First-principles data

DD-PBE0 on HSE06 geometries gives Mg at the Zr position paired with Nb at the Zr position in baddeleyite (ZrO$_{2}$) (charge -2, spin 1/2, about C1 symmetry, nucleus: Zr with 7 O at 2.06 to 2.28 Å, 3.44 Å from the atom with the most spin) (remark: hardly checked against measurements for such a metal; the isotropic part is numerically unsure by about 3 MHz; the isotropic part lacks core polarization) a ⁹¹Zr isotropic hyperfine coupling constant of -11.3 MHz.
HSE06-D3(BJ)//r2SCAN+rVV10 gives the ligand transfer F* + AlCl(CH3)2 → Cl* + AlF(CH3)2, which hands Cl to a top Hf atom (originally bonded to 5 F and 3 O; already with 1 Cl in place of as many F) on fluorinated monoclinic HfO2(-111), with 18.3 F per nm² (1.31 nm² cell) (remark: not checked against measurements; the starting surface has a lower form; the surface is metastable, as it has a lower form) a relative energy of the most stable bound configuration found, referenced to the separated reactants of -2.04 eV.
binary-encounter-Bethe (BEB) theory on Hartree-Fock orbitals with an ωB97M-V threshold predicts that gaseous ZnF(NH2) (name: amidofluorozinc) (remark: this method missed its lab check) has a peak electron-impact TICS of 6.14 Å².
GGA-PBEsol predicts that an isolated Ti adatom on Ru(0001) under 1.5% biaxial compressive strain (remark: not checked against measurements) has a lowest hopping diffusion barrier of 0.378 eV.
harmonic transition-state theory on r2SCAN+rVV10//rev-vdW-DF2 predicts that the reaction Mo(CH2CHCH2)Cp(CO)2* + O* → Mo(CH2CHCH2)Cp(CO)* + CO2* on Mo(111) (remark: the same calculation in rev-vdW-DF2 missed its lab check on barriers; an adsorbate's ring lies on the surface, and has nearly left its metal; the barrier may be far too high, as the path may not begin at the reactant's lowest pose; only an estimate, as no saddle converged) has a 300 °C reverse rate constant per site at unit coverages, log10(k/s⁻¹) of -3.6.
HSE06 on r2SCAN geometries predicts that Ge-doped ZnO (P63mc, 6.25% of Zn sites substituted, 2.6×10²¹ cm⁻³) (periodic neutral dopants, r2SCAN lattice of the undoped material, dopant site symmetry m, SOC not included) (remark: not checked against measurements; the conduction band edge is ill-defined) has a shift of the lowest split CBM level upon doping of -1.845 eV, a spectral weight carried by the lowest level arising from the conduction-band-edge splitting of 24 %, a change in energy on doping of the second-lowest level arising from the conduction band edge splitting of 0.825 eV and a fraction of conduction-band-edge spectral weight in the second lowest of the split levels of 64 %.
r2SCAN ΔSCF on HSE06 geometries predicts that an O atom (bonded to 3 Zr at 2.02 to 2.21 Å; 2.3 Å from the defect's centre; 0.7 Å into the amorphous ZrO2 from the interface) at an O vacancy (charge 0; 1.8 Å into the amorphous ZrO2 from the interface) in a stack of amorphous ZrO2 on amorphous Al2O3 (remark: atoms' shifts narrowly missed their lab check; one small model of the interface) has an O 1s core-level shift (CLS) referenced to the same atom in the defect-free cell of 0.09 eV.
r²SCAN predicts that He migration by the interstitial mechanism in IrAl (Pm-3m) (remark: not checked against measurements; the real crystal is probably full of vacancies, unlike this ideal one) has a migration energy for three-dimensional diffusion excluding zero-point energy of 0.94 eV and a zero-point-corrected energy barrier to three-dimensional migration of 0.88 eV.
r²SCAN predicts that lanthanum in place of silicon close to where SiO$_{2}$ meets the polar surfaces of the 4H polytype of SiC (in 4H-SiC at a depth of 0.9 Å from its C-face (000$\bar{1}$) interface with SiO$_{2}$ (no. 2), 4 C in the site's first shell) (remark: one site in one model; a metastable level in HSE06; includes a wider rearrangement of the stack; not converged with the cell's size; its depth differs with its charge) has a trap energy E$_{T}$ − E$_{V}$ for the -2/-3 transition, with E$_{V}$ of 4H-SiC of 0.50 eV.
r2SCAN on r2SCAN+rVV10 geometries predicts that a surface Ta atom (bonded to 10 Ta, and to O of the adsorbate; 0.1 Å above the adsorbate-free surface's top heavy atom) beside reacted AlMe2(OiPr) (split into C5H12AlO (on Ta) and H (on Ta)) on uncovered (110) face of tantalum (surface coverage 0.81 nm⁻²) (remark: other products may be lower) has a Bader atomic charge q(Ta) in the electronic ground state of 0.20 e and a q$_{Bader}$(Ta) with the core hole (hole charge included) of -0.53 e.
rev-vdW-DF2 predicts that NH$_{3}$(ads) → NH$_{2}$(ads) + H(ads) on Ir(111) at an O precoverage of 9.7 nm⁻² (1.03 nm² of surface per periodic cell) (remark: the barrier may be too high, as the path starts above the reactants' lowest state; the layer rearranges into a higher form than its reference, and a lower one may exist; the search may have missed a lower arrangement of the layer) has a transition-state N–H bond length for the bond being broken of 1.82 Å, an imaginary frequency of the transition state (magnitude, rigid slab) of 282 cm^-1, a net adsorbate charge at the transition state from Bader analysis of -0.06 e and a zero-point vibrational energy correction to the forward reaction barrier of -0.21 eV.
r2SCAN+rVV10 on rescaled r2SCAN geometries predicts that the S interstitial in Ni$_{2}$Si (No. 62) (a further low-energy position, S adjacent to 5 Ni and 2 Si, 1.54 Å off the closest undisplaced Si site) (remark: not checked against measurements; the small cell strains the interstitial, raising its energy) has a ΔE without ZPE vs. the lowest-energy r2SCAN site (S next to 4 Ni and 2 Si) of 0.08 eV.